Computed values

Calculations on LaPdZn (Pnma) (-1% uniaxial strain along [001]) with r2SCAN+SOC yield a density of states within about 0.4 eV of the Fermi energy of 0.639 states/eV per atom.

With PBEsol, we obtain for Y₃NbO₇ (Cmcm, no. 63) (+0.8% biaxial strain in the (001) plane) a cell volume per atom of 12.9 A^3/atom.

With r2SCAN+rVV10, we obtain for Mn₆PtAl (Pm3̄, no. 200) a magnetization M of 2.83 μB per atom.

Experiment gives La2NiO4 (phase not stated) an ordered moment of 1.68 μB (for Ni, neutron diffraction). With PBEsol, we obtain for La₂NiO₄ (I4/mmm, no. 139) a highest spin moment of any atom of 1.195 μB.

With optB88-vdW, we obtain for InCuO (Cmme) (at 5 GPa) a density of states within about 0.2 eV of the Fermi energy of 0.146 states/eV per atom.

With PBEsol, we obtain for Sr₂RuZnO₆ (I4/m, no. 87) an E_form of -1.93 eV/atom.

Calculations on HfZr₂S₃Te₃ (Cm, no. 8) (+1.2% biaxial strain in the (001) plane) with LDA yield a calculated band gap of 0.00 eV.

Calculations on SnSi5N8 (Pm) (+6.75% shear strain between [010] and [001]) with PBEsol yield an absorption edge at α = 10 μm⁻¹ of 4.229 eV, a reflectance at 589 nm of 15.07 %, an optical constant n at 589 nm of 2.269, an imaginary part of the refractive index at 589 nm of 0.000, an optical constant n at 193 nm of 2.729 and an imaginary part of the refractive index at 193 nm of 0.781.